DFT results

Task: estimate the transition-state theory on CCSD(T)//PBE0-D3(BJ) result for the gas-phase reaction Al(tBu)Cl2 → AlHCl2 + Me2C=CH2 (remark: not checked against measurements).
Answer: log10 of the first-order rate coefficient at the high-pressure limit, in s⁻¹, at 200 °C -5.2, log10 of the first-order rate coefficient at the high-pressure limit, in s⁻¹, at 300 °C -2.2 and log10 of the first-order rate coefficient at the high-pressure limit, in s⁻¹, at 400 °C 0.0

Task: estimate the transition-state theory on PBE0-D3(BJ) result for the gas-phase reaction As(nPr)3 → AsH(nPr)2 + propene (remark: not checked against measurements).
Answer: log10 of the first-order rate coefficient at the high-pressure limit, in s⁻¹, at 200 °C -15.0, log10 of the first-order rate coefficient at the high-pressure limit, in s⁻¹, at 300 °C -9.9 and log10 of the first-order rate coefficient at the high-pressure limit, in s⁻¹, at 400 °C -6.3

Task: estimate the transition-state theory on ωB97M(2)//PBE0-D3(BJ) result for the gas-phase reaction InCl2(NHtBu) → InCl2(NH2) + Me2C=CH2 (remark: not checked against measurements).
Answer: log10 of the first-order rate coefficient at the high-pressure limit, in s⁻¹, at 200 °C -18.9, log10 of the first-order rate coefficient at the high-pressure limit, in s⁻¹, at 300 °C -13.2 and log10 of the first-order rate coefficient at the high-pressure limit, in s⁻¹, at 400 °C -9.2

Q: What does transition-state theory on PBE0-D3(BJ) give for the gas-phase reaction SiH3(OSiMe3) → SiH2 + SiMe3(OH) (remark: not checked against measurements; the saddle lies below the separated products)?
A: The log10 of the first-order rate coefficient at the high-pressure limit, in s⁻¹, at 200 °C is -22.2, the log10 of the first-order rate coefficient at the high-pressure limit, in s⁻¹, at 300 °C is -15.9 and the log10 of the first-order rate coefficient at the high-pressure limit, in s⁻¹, at 400 °C is -11.5.

Q: What does transition-state theory on ωB97M-V//PBE0-D3(BJ) give for the gas-phase reaction Ga(NMe2) → GaH + MeN=CH2 (remark: not checked against measurements; the saddle lies below the separated products)?
A: The log10 of the first-order rate coefficient at the high-pressure limit, in s⁻¹, at 200 °C is -2.9, the log10 of the first-order rate coefficient at the high-pressure limit, in s⁻¹, at 300 °C is 0.0 and the log10 of the first-order rate coefficient at the high-pressure limit, in s⁻¹, at 400 °C is 2.1.

Task: estimate the transition-state theory on ωB97M(2)//PBE0-D3(BJ) result for the gas-phase reaction ZnCl(NiPr2) → ZnHCl + iPrN=CMe2 (remark: not checked against measurements).
Answer: log10 of the first-order rate coefficient at the high-pressure limit, in s⁻¹, at 200 °C -6.2, log10 of the first-order rate coefficient at the high-pressure limit, in s⁻¹, at 300 °C -2.9 and log10 of the first-order rate coefficient at the high-pressure limit, in s⁻¹, at 400 °C -0.5

Q: What does transition-state theory on r²SCAN-D4//PBE0-D3(BJ) give for the gas-phase reaction Ta(nPr)Cl4 → TaHCl4 + propene (remark: not checked against measurements; the saddle lies below the separated products)?
A: The log10 of the first-order rate coefficient at the high-pressure limit, in s⁻¹, at 200 °C is 2.7, the log10 of the first-order rate coefficient at the high-pressure limit, in s⁻¹, at 300 °C is 4.6 and the log10 of the first-order rate coefficient at the high-pressure limit, in s⁻¹, at 400 °C is 6.0.

Q: What does transition-state theory on r²SCAN-D4//ωB97M-V give for the gas-phase reaction Zr(NMe2)3(StBu) → Zr(NMe2)3(SH) + Me2C=CH2 (remark: not checked against measurements)?
A: The log10 of the first-order rate coefficient at the high-pressure limit, in s⁻¹, at 200 °C is -8.1, the log10 of the first-order rate coefficient at the high-pressure limit, in s⁻¹, at 300 °C is -4.2 and the log10 of the first-order rate coefficient at the high-pressure limit, in s⁻¹, at 400 °C is -1.4.

Task: estimate the transition-state theory on ωB97M(2)//PBE0-D3(BJ) result for the gas-phase reaction SiCl3(NEtMe) → SiHCl3 + MeN=CHMe (remark: not checked against measurements).
Answer: log10 of the first-order rate coefficient at the high-pressure limit, in s⁻¹, at 200 °C -19.4, log10 of the first-order rate coefficient at the high-pressure limit, in s⁻¹, at 300 °C -13.7 and log10 of the first-order rate coefficient at the high-pressure limit, in s⁻¹, at 400 °C -9.7

Q: What does transition-state theory on r²SCAN-D4//PBE0-D3(BJ) give for the gas-phase reaction TiH(NEtMe)3 → Ti(NEtMe)2 + HNEtMe (remark: not checked against measurements; the saddle lies below the separated products; the program warned about an electronic state; the products need a change of spin)?
A: The log10 of the first-order rate coefficient at the high-pressure limit, in s⁻¹, at 200 °C is -9.1, the log10 of the first-order rate coefficient at the high-pressure limit, in s⁻¹, at 300 °C is -5.2 and the log10 of the first-order rate coefficient at the high-pressure limit, in s⁻¹, at 400 °C is -2.4.

Q: What does transition-state theory on r²SCAN-D4//PBE0-D3(BJ) give for the gas-phase reaction Ga(NEtMe) → GaH + MeN=CHMe (remark: not checked against measurements; the saddle lies below the separated products)?
A: The log10 of the first-order rate coefficient at the high-pressure limit, in s⁻¹, at 200 °C is -0.7, the log10 of the first-order rate coefficient at the high-pressure limit, in s⁻¹, at 300 °C is 2.4 and the log10 of the first-order rate coefficient at the high-pressure limit, in s⁻¹, at 400 °C is 4.1.

Q: What does transition-state theory on PBE0-D3(BJ) give for the gas-phase reaction ZnMe(nPr) → ZnHMe + propene (remark: not checked against measurements)?
A: The log10 of the first-order rate coefficient at the high-pressure limit, in s⁻¹, at 200 °C is -7.0, the log10 of the first-order rate coefficient at the high-pressure limit, in s⁻¹, at 300 °C is -3.5 and the log10 of the first-order rate coefficient at the high-pressure limit, in s⁻¹, at 400 °C is -1.0.

Q: What does transition-state theory on PBE0-D3(BJ) give for the gas-phase reaction SiF3(NHiPr) → SiF3(NH2) + propene (remark: not checked against measurements)?
A: The log10 of the first-order rate coefficient at the high-pressure limit, in s⁻¹, at 200 °C is -18.8, the log10 of the first-order rate coefficient at the high-pressure limit, in s⁻¹, at 300 °C is -13.2 and the log10 of the first-order rate coefficient at the high-pressure limit, in s⁻¹, at 400 °C is -9.2.

Q: What does transition-state theory on ωB97M-V//PBE0-D3(BJ) give for the gas-phase reaction Hf(NHiPr)(NMe2)3 → HfH(NMe2)3 + HN=CMe2 (remark: not checked against measurements; the saddle lies below the separated products)?
A: The log10 of the first-order rate coefficient at the high-pressure limit, in s⁻¹, at 200 °C is -3.6, the log10 of the first-order rate coefficient at the high-pressure limit, in s⁻¹, at 300 °C is -0.7 and the log10 of the first-order rate coefficient at the high-pressure limit, in s⁻¹, at 400 °C is 1.3.

Q: What does transition-state theory on CCSD(T)//PBE0-D3(BJ) give for the gas-phase reaction Zr(NHtBu)(OMe)3 → Zr(NH2)(OMe)3 + Me2C=CH2 (remark: not checked against measurements)?
A: The log10 of the first-order rate coefficient at the high-pressure limit, in s⁻¹, at 200 °C is -18.7, the log10 of the first-order rate coefficient at the high-pressure limit, in s⁻¹, at 300 °C is -13.1 and the log10 of the first-order rate coefficient at the high-pressure limit, in s⁻¹, at 400 °C is -9.1.

Task: estimate the transition-state theory on ωB97M(2)//PBE0-D3(BJ) result for the gas-phase reaction InEtCl2 → InHCl2 + C2H4 (remark: not checked against measurements).
Answer: log10 of the first-order rate coefficient at the high-pressure limit, in s⁻¹, at 200 °C -10.6, log10 of the first-order rate coefficient at the high-pressure limit, in s⁻¹, at 300 °C -6.5 and log10 of the first-order rate coefficient at the high-pressure limit, in s⁻¹, at 400 °C -3.6

Q: What does transition-state theory on ωB97M(2)//PBE0-D3(BJ) give for the gas-phase reaction SiH3(StBu) → SiH3(SH) + Me2C=CH2 (remark: not checked against measurements)?
A: The log10 of the first-order rate coefficient at the high-pressure limit, in s⁻¹, at 200 °C is -11.7, the log10 of the first-order rate coefficient at the high-pressure limit, in s⁻¹, at 300 °C is -7.2 and the log10 of the first-order rate coefficient at the high-pressure limit, in s⁻¹, at 400 °C is -4.0.

Q: What does transition-state theory on ωB97M(2)//PBE0-D3(BJ) give for the gas-phase reaction AlMe2(OEt) → AlMe2(OH) + C2H4 (remark: not checked against measurements)?
A: The log10 of the first-order rate coefficient at the high-pressure limit, in s⁻¹, at 200 °C is -16.6, the log10 of the first-order rate coefficient at the high-pressure limit, in s⁻¹, at 300 °C is -11.3 and the log10 of the first-order rate coefficient at the high-pressure limit, in s⁻¹, at 400 °C is -7.6.

Q: What does transition-state theory on r²SCAN-D4//ωB97M-V give for the gas-phase reaction PH2Br → PH + HBr (remark: not checked against measurements; the products need a change of spin)?
A: The log10 of the first-order rate coefficient at the high-pressure limit, in s⁻¹, at 200 °C is -17.8, the log10 of the first-order rate coefficient at the high-pressure limit, in s⁻¹, at 300 °C is -12.2 and the log10 of the first-order rate coefficient at the high-pressure limit, in s⁻¹, at 400 °C is -8.2.

Q: What does transition-state theory on CCSD(T)//PBE0-D3(BJ) give for the gas-phase reaction SiH3(OMe) → SiH4 + HCHO (remark: not checked against measurements)?
A: The log10 of the first-order rate coefficient at the high-pressure limit, in s⁻¹, at 200 °C is -22.4, the log10 of the first-order rate coefficient at the high-pressure limit, in s⁻¹, at 300 °C is -16.2 and the log10 of the first-order rate coefficient at the high-pressure limit, in s⁻¹, at 400 °C is -11.9.

Task: estimate the transition-state theory on CCSD(T)//PBE0-D3(BJ) result for the gas-phase reaction TaCl4(NHEt) → TaCl4(NH2) + C2H4 (remark: not checked against measurements).
Answer: log10 of the first-order rate coefficient at the high-pressure limit, in s⁻¹, at 200 °C -16.8, log10 of the first-order rate coefficient at the high-pressure limit, in s⁻¹, at 300 °C -11.4 and log10 of the first-order rate coefficient at the high-pressure limit, in s⁻¹, at 400 °C -7.6

Q: What does transition-state theory on ωB97M-V//PBE0-D3(BJ) give for the gas-phase reaction ZrCp(OiPr)3 → ZrCp(OH)(OiPr)2 + propene (remark: not checked against measurements)?
A: The log10 of the first-order rate coefficient at the high-pressure limit, in s⁻¹, at 200 °C is -16.5, the log10 of the first-order rate coefficient at the high-pressure limit, in s⁻¹, at 300 °C is -11.3 and the log10 of the first-order rate coefficient at the high-pressure limit, in s⁻¹, at 400 °C is -7.6.

Task: estimate the transition-state theory on PBE0-D3(BJ)//ωB97M-V result for the gas-phase reaction Li(OiPr) → LiH + Me2CO (remark: not checked against measurements; the saddle lies below the separated products).
Answer: log10 of the first-order rate coefficient at the high-pressure limit, in s⁻¹, at 200 °C -4.0, log10 of the first-order rate coefficient at the high-pressure limit, in s⁻¹, at 300 °C -0.3 and log10 of the first-order rate coefficient at the high-pressure limit, in s⁻¹, at 400 °C 2.4

Task: estimate the transition-state theory on ωB97M(2)//PBE0-D3(BJ) result for the gas-phase reaction Ca(OEt)2 → Ca(OH)(OEt) + C2H4 (remark: not checked against measurements).
Answer: log10 of the first-order rate coefficient at the high-pressure limit, in s⁻¹, at 200 °C -16.1, log10 of the first-order rate coefficient at the high-pressure limit, in s⁻¹, at 300 °C -11.0 and log10 of the first-order rate coefficient at the high-pressure limit, in s⁻¹, at 400 °C -7.3